YAG (yttrium aluminium garnet) (Ia-3d), phosphorus interstitial
functional: DD-RSH-CAM
remark: the guest may have taken a host atom's site
nearest-neighbor P-Al distance (charge state -3): 2.19 Å

zinc-blende AlAs (F-43m), interstitial P
functional: DD-RSH-CAM
nearest-neighbor P-Al distance (charge state -1): 2.23 Å

AlSb (F-43m), interstitial P
functional: HSE06
nearest-neighbor P-Al distance (charge state +1): 2.24 Å
nearest-neighbor P-Al distance (charge state -1): 2.27 Å